{"compound": "H⁺ release from aqueous [Sn(HSO₄)(H₂O)₄]⁺ with elimination of H₂O to form dissolved [Sn(SO₄)(H₂O)₃]", "system": "ligand, in any protonation state: sulfate", "method": "ωB97M-V/SMD//B3LYP-D4 with 12 explicit outer waters", "remark": "this method missed its lab check; the method's mean absolute error on like measurements is 1.6 log units", "pKa at 25 °C": -2.2, "standard Gibbs energy of reaction at 25 °C [kJ/mol]": -12.7}
{"compound": "reaction [Au(NH₂OH)(H₂O)]⁺(aq) ⇌ [Au(NH₂OH)(OH)](aq) + H⁺(aq)", "system": "ligand, in any protonation state: hydroxylamine", "method": "ωB97M-V/SMD//B3LYP-D4 with no outer waters and a literature proton hydration energy", "remark": "this method missed its lab check; the method's mean absolute error on like measurements is 4.1 log units", "pKa at 25 °C": 2.4, "standard Gibbs energy of reaction at 25 °C [kJ/mol]": 13.4}
{"compound": "the aqueous equilibrium [As(HPO4)(OH)4]⁻ ⇌ [AsO2(HPO4)(OH)]²⁻ + H2O + H⁺", "system": "ligand, in any protonation state: phosphate", "method": "DLPNO-CCSD(T)/CBS//B3LYP-D4 plus ωB97M-V/SMD solvation with no outer waters and a literature proton hydration energy", "remark": "the same calculation in ωB97M-V/SMD missed its lab check; the method's mean absolute error on like measurements is 4.4 log units", "pKa at 25 °C": 0.7}
{"compound": "aqueous-phase deprotonation step [Ag(C₂HO₄)(H₂O)₂] → [Ag(C₂O₄)(H₂O)₂]⁻ + H⁺", "system": "ligand, in any protonation state: oxalate", "method": "ωB97M-V/SMD//B3LYP-D4 with 12 explicit outer waters", "remark": "this method missed its lab check; the method's mean absolute error on like measurements is 1.6 log units", "pKa at 25 °C": 2.2, "standard Gibbs energy of reaction at 25 °C [kJ/mol]": 12.5}
{"compound": "dissociation of aqueous [WO₂(C₂HO₄)(C₂H₂O₄)(OH)(H₂O)] into [WO₂(C₂HO₄)(C₂O₄)(H₂O)]⁻, H⁺ and H₂O", "system": "ligand, in any protonation state: oxalate", "method": "LC-ωPBE-D3(BJ)/SMD//B3LYP-D4 with no outer waters and a literature proton hydration energy", "remark": "the same calculation in ωB97M-V/SMD missed its lab check; the method's mean absolute error on like measurements is 4.1 log units", "pKa at 25 °C": -9.0}
{"compound": "the aqueous equilibrium [La(C6H5O2)(H2O)8]²⁺ ⇌ [La(C6H4O2)(H2O)7]⁺ + H2O + H⁺", "system": "ligand, in any protonation state: catecholate", "method": "r²SCAN-D4/SMD//B3LYP-D4 with no outer waters and a literature proton hydration energy", "remark": "the same calculation in ωB97M-V/SMD missed its lab check; the method's mean absolute error on like measurements is 4.0 log units", "pKa at 25 °C": 5.4}
{"compound": "dissociation of aqueous [Pt(NH₃)₃(H₂O)]²⁺ into [Pt(NH₃)₃(OH)]⁺ and H⁺", "method": "ωB97M-V/C-PCM//B3LYP-D4 with no outer waters and a literature proton hydration energy", "remark": "the same calculation in ωB97M-V/SMD missed its lab check", "pKa at 25 °C": 1.8}